Simulation summary

Crystal; Space group; System; Theory; Remark; Result
monoclinic Y5ScN6; C2/m, no. 12; Zr incorporated on the Y sublattice (Zr_Y), 4g (0, 0.34, 0), in the defect's most favourable growth limit; r2SCAN with HSE06 band edges; Its formation energy is below zero at every Fermi level, so either the crystal takes up this defect in bulk, or a competing phase that would limit it isn't listed; "defect formation energy at the valence band maximum (q = +1) -1.38 eV; defect formation energy at the valence band maximum (q = 0) -0.31 eV"
monoclinic BaSi7N10; Pc, no. 7; N-on-Si antisite defect (N_Si), 2a position (0.42, 0.03, 0.34), optimal growth conditions for forming this defect; r2SCAN with HSE06 band edges; further charges may be stable; "defect formation energy at the valence band maximum (q = +1) 6.87 eV; defect formation energy at the valence band maximum (q = 0) 8.44 eV; defect formation energy at the valence band maximum (q = -1) 9.77 eV; defect formation energy at the valence band maximum (q = -2) 13.08 eV; defect formation energy at the valence band maximum (q = -3) 16.85 eV"
X2-Y2SiO5; -; native Y interstitial (Y_i), at the chemical potential limit most favorable to the defect; r2SCAN with HSE06 band edges; further charges may be stable; "defect formation energy at the valence band maximum (q = +3) -8.38 eV; defect formation energy at the valence band maximum (q = +2) -3.55 eV; defect formation energy at the valence band maximum (q = +1) 1.62 eV"
chalcopyrite CuGaSe2; -; Ga-on-Cu antisite defect (Ga_Cu), at the chemical potential limit most favorable to the defect; r2SCAN with HSE06 band edges; -; "defect formation energy at the valence band maximum (q = +2) -0.21 eV; defect formation energy at the valence band maximum (q = 0) 1.97 eV"